Task: estimate the r2SCAN ΔSCF on r2SCAN+rVV10 geometries result for a surface O atom (bonded to Si, and to C of the adsorbate; 0.2 Å below the adsorbate-free surface's top heavy atom) beside reacted acetone (inserted into a surface Si-O bond) on dried a-SiO2 slab with a free OH coverage of 1.4 nm⁻² and strained Si exposed at the surface (coverage 0.69 per nm²) (remark: its lab check passed, but had no case like this; one small patch, and a learned potential made the glass; the surface is metastable, as it has a lower form; other products may be lower).
Answer: BE(O 1s) relative to E_vac of the surface prior to adsorption (single-line experimental calibration) 537.95 eV, binding energy offset of the oxygen 1s photoemission peak from the substrate's own peak -0.22 eV, O 1s BE shift from the substrate line (initial-state part only) -0.19 eV and O 1s core-level shift from the substrate line (final-state part only) -0.03 eV

Task: estimate the HSE06 ΔSCF on r2SCAN+rVV10 geometries result for an O atom (in ClMoO2; bonded to Mo, and to Hf of the surface; O-Mo 1.72 Å, O-surface Hf 2.29 Å) of the adsorbed product of the step MoO2Cl2 → MoO2Cl* + Cl* on bare m-HfO2(-111) surface (coverage 0.76 per nm²) (remark: its lab check passed, but had no case like this; the product may have lower forms).
Answer: BE(O 1s) relative to E_vac of the surface prior to adsorption (single-line experimental calibration) 537.05 eV and binding energy offset of the oxygen 1s photoemission peak from the substrate's own peak 1.57 eV

Task: estimate the r2SCAN ΔSCF on r2SCAN+rVV10 geometries result for an O atom (in ClMoO2; bonded to Mo, and to Cu of the surface) of reacted MoO2Cl2 (split into ClMoO2 (on Cu) and Cl (on Cu)) on adsorbate-free Cu(100) (coverage 0.99 per nm²) (remark: its lab check passed, but had no case like this; other products may be lower).
Answer: EB(O 1s) (EF = 0, calibrated to one experimental line) 530.23 eV

Q: What does HSE06 ΔSCF on r2SCAN+rVV10 geometries give for an O atom (bonded to H and C) of intact adsorbed acetic acid on bare α-Al2O3(0001) (coverage 0.73 per nm²) (remark: at best metastable, as a reacted form is lower; less sure, as electrons probably drifted into a level that the hole pulls down)?
A: The BE(O 1s) relative to E_vac of the surface prior to adsorption (single-line experimental calibration) is 541.08 eV and the binding energy offset of the oxygen 1s photoemission peak from the substrate's own peak is 5.85 eV.

Q: What does r2SCAN ΔSCF on r2SCAN+rVV10 geometries give for a surface O atom (bonded to Ga, Zn and In, and to Si of the adsorbate; 1.8 Å below the adsorbate-free surface's top heavy atom) beside intact adsorbed SiF4 on bare non-crystalline InGaZnO4 (coverage 0.86 per nm²) (remark: its lab check passed, but had no case like this; one small patch, and a learned potential made the glass)?
A: The BE(O 1s) relative to E_vac of the surface prior to adsorption (single-line experimental calibration) is 536.92 eV, the binding energy offset of the oxygen 1s photoemission peak from the substrate's own peak is 0.88 eV, the O 1s BE shift from the substrate line (initial-state part only) is 0.57 eV and the O 1s core-level shift from the substrate line (final-state part only) is 0.31 eV.

Task: estimate the PBEsol ΔSCF on r2SCAN+rVV10 geometries result for a surface O atom (bonded to 2 Zn, and to Al of the adsorbate; 0.2 Å above the adsorbate-free surface's top heavy atom) beside the adsorbed product of the step O-H* + AlCl3 → O-AlCl2* + HCl on (0001)-oriented wurtzite-phase ZnO, surface-hydroxylated to 5.6 bridging OH groups/nm² (coverage 0.92 per nm²) (remark: its lab check passed, but had no case like this; the slab has an unscreened polarization field; the slab's own field lowers the top's lines by roughly 0.2 eV against the substrate's; the product may have lower forms).
Answer: BE(O 1s) relative to E_vac of the surface prior to adsorption (single-line experimental calibration) 532.92 eV and binding energy offset of the oxygen 1s photoemission peak from the substrate's own peak -0.61 eV

Q: What does r2SCAN ΔSCF on r2SCAN+rVV10 geometries give for an O atom (bonded to C, and to Zr of the surface; accepting an H bond from O) of intact adsorbed acetylacetone (enol) on hydroxylated m-ZrO2(-111) at a bridging OH coverage of 4.5 nm⁻² (coverage 0.75 per nm²) (remark: its lab check passed, but had no case like this; at best metastable, as a reacted form is lower; a bond of the surface opens)?
A: The BE(O 1s) relative to E_vac of the surface prior to adsorption (single-line experimental calibration) is 535.94 eV, the binding energy offset of the oxygen 1s photoemission peak from the substrate's own peak is 1.28 eV, the O 1s BE shift from the substrate line (initial-state part only) is 0.40 eV and the O 1s core-level shift from the substrate line (final-state part only) is 0.88 eV.